Compound & Space group & Case & Method & Remark & Result \\
\hline
rutile TiO2 & P42/mnm & Tc on Ti's site, net spin 2 μB at charge +1 and 3 μB at charge 0 & HSE06 & depends on the cell's size; the host also self-traps holes; from an extrapolated curve; such barriers missed their lab check, and real ones can be far lower & classical hole trapping barrier from configuration-coordinate potential energy curves, defect charge 0 before capture 0.15 eV \\
wurtzite GaN & P63mc & S on N's site next to Sn on Ga's site, net spin 0 μB at charge +2 and 1 μB at charge +1, in a metastable form at charge +2 & r2SCAN & the pair isn't bound at some charges; such barriers missed their lab check, and real ones can be far lower & classical hole trapping barrier from configuration-coordinate potential energy curves, defect charge +1 before capture 0.95 eV \\
zinc-blende BN & - & B self-interstitial, M$_{tot}$ = 0 μ_B at q = +3, M$_{tot}$ = 1 μ_B at q = +2 & HSE06 & one charge is never the lowest (negative U); one vibration describes it poorly; such barriers missed their lab check, and real ones can be far lower & classical hole trapping barrier from configuration-coordinate potential energy curves, defect charge +2 before capture 0.42 eV \\
C & Fd$\bar{3}$m & substitutional Se atom, μ$_{tot}$(q = 0) = 0 μB, μ$_{tot}$(q = -1) = 1 μB, q = 0 in a metastable atomic configuration & r2SCAN & one charge would lose its carrier to a band; such barriers missed their lab check, and real ones can be far lower & classical electron trapping barrier from configuration-coordinate potential energy curves, defect charge 0 before capture 0.24 eV \\
hafnon (HfSiO$_{4}$) & - & Y at the Hf position, M$_{tot}$ = 1 μ_B at q = 0, M$_{tot}$ = 0 μ_B at q = -1 & HISS & the carrier changes its orbital on the way; from an extrapolated curve; such barriers missed their lab check, and real ones can be far lower & classical hole trapping barrier from configuration-coordinate potential energy curves, defect charge -1 before capture 0.11 eV; Marcus barrier for hole capture in charge state -1 0.13 eV \\
zircon-type ZrSiO$_{4}$ & - & F at the O position, M$_{tot}$ = 0 μ_B at q = +1, M$_{tot}$ = 1 μ_B at q = 0 & r2SCAN & one charge is never the lowest (negative U); from an extrapolated curve; such barriers missed their lab check, and real ones can be far lower & classical electron trapping barrier from configuration-coordinate potential energy curves, defect charge +1 before capture 0.06 eV; Marcus barrier for electron capture in charge state +1 0.07 eV \\
wurtzite AlN & P6$_{3}$mc & Pd at the Al position, M$_{tot}$ = 2 μ_B at q = -1, M$_{tot}$ = 1 μ_B at q = -2 & HISS & such barriers missed their lab check, and real ones can be far lower & classical electron trapping barrier from configuration-coordinate potential energy curves, defect charge -1 before capture 1.59 eV; Marcus barrier for electron capture in charge state -1 1.41 eV \\
3C-SiC & F$\bar{4}$3m & O at the C position, M$_{tot}$ = 0 μ_B at q = +2, M$_{tot}$ = 1 μ_B at q = +1 & HISS & such barriers missed their lab check, and real ones can be far lower & classical electron trapping barrier from configuration-coordinate potential energy curves, defect charge +2 before capture 0.11 eV; Marcus barrier for electron capture in charge state +2 0.10 eV \\
baddeleyite (ZrO$_{2}$) & - & As at the O position, O sublattice position coordinated by 3 Zr atoms, mean separation 2.09 Å, total spin magnetization 0 μB (charge state +7), 1 μB (charge state +6) & DD-r²SCAN & it has rearranged away from the named sites; one charge is never the lowest (negative U); an unsure charge correction; the carrier changes its orbital on the way; one vibration describes it poorly; the host also self-traps holes; such barriers missed their lab check, and real ones can be far lower & classical hole trapping barrier from configuration-coordinate potential energy curves, defect charge +6 before capture 0.05 eV; Marcus barrier for hole capture in charge state +6 0.03 eV \\
tetragonal rutile SnO$_{2}$ & - & Ag at the Sn position, M$_{tot}$ = 2 μ_B at q = -1, M$_{tot}$ = 1 μ_B at q = -2 & r2SCAN & one charge would lose its carrier to a band; such barriers missed their lab check, and real ones can be far lower & classical electron trapping barrier from configuration-coordinate potential energy curves, defect charge -1 before capture 0.48 eV; classical hole trapping barrier from configuration-coordinate potential energy curves, defect charge -2 before capture 0.85 eV \\
alpha-Al$_{2}$O$_{3}$ & R$\bar{3}$c & N interstitial defect, M$_{tot}$ = 2 μ_B at q = +1, M$_{tot}$ = 1 μ_B at q = 0 & HSE06 & the same atoms are lower as another defect; such barriers missed their lab check, and real ones can be far lower & classical hole trapping barrier from configuration-coordinate potential energy curves, defect charge 0 before capture 0.22 eV; Marcus barrier for hole capture in charge state 0 0.07 eV \\
baddeleyite-type HfO$_{2}$ & - & Lu at the Hf position complexed with Lu at the Hf position, M$_{tot}$ = 1 μ_B at q = +1, M$_{tot}$ = 0 μ_B at q = 0 & DD-r²SCAN & the host also self-traps holes; from an extrapolated curve; such barriers missed their lab check, and real ones can be far lower & classical hole trapping barrier from configuration-coordinate potential energy curves, defect charge 0 before capture 0.01 eV; Marcus barrier for hole capture in charge state 0 0.02 eV \\
diamond cubic Si & - & O interstitial defect complexed with a F interstitial defect, M$_{tot}$ = 0 μ_B at q = +1, M$_{tot}$ = 1 μ_B at q = 0 & HISS & one charge is never the lowest (negative U); from an extrapolated curve; such barriers missed their lab check, and real ones can be far lower & classical electron trapping barrier from configuration-coordinate potential energy curves, defect charge +1 before capture 0.08 eV; Marcus barrier for electron capture in charge state +1 0.08 eV; Marcus barrier for hole capture in charge state 0 0.39 eV \\
InGaZnO$_{4}$ & P2/m & O self-interstitial complexed with the O self-interstitial, cation-ordered structure, total magnetic moment 1 μB for q = +1 and 0 μB for q = 0 & r2SCAN & one charge is never the lowest (negative U); the pair isn't bound at some charges; one vibration describes it poorly; one charge would lose its carrier to a band; such barriers missed their lab check, and real ones can be far lower & classical electron trapping barrier from configuration-coordinate potential energy curves, defect charge +1 before capture 0.22 eV \\
ordered Hf$_{0.5}$Zr$_{0.5}$O$_{2}$ & Pc & Zr-site vacancy complexed with an O-site vacancy, at an O site coordinated by 2 Hf and 1 Zr (mean distance 2.11 Å), magnetic moment 1 μB in charge state +1 and 0 μB in charge state 0, metastable configuration in charge state 0 & HISS & the host also self-traps holes; from an extrapolated curve; such barriers missed their lab check, and real ones can be far lower & classical hole trapping barrier from configuration-coordinate potential energy curves, defect charge 0 before capture 0.03 eV \\
bixbyite In$_{2}$O$_{3}$ & - & In-site vacancy complexed with Ga at the In position, 6-fold O-coordinated In site (mean distance 2.19 Å) and 6-fold O-coordinated In site (mean distance 2.19 Å), total magnetic moment 2 μB for q = +1 and 1 μB for q = 0 & HSE06 & the same atoms are lower as another defect; the carrier changes its orbital on the way; such barriers missed their lab check, and real ones can be far lower & classical electron trapping barrier from configuration-coordinate potential energy curves, defect charge +1 before capture 0.10 eV; Marcus barrier for electron capture in charge state +1 0.17 eV \\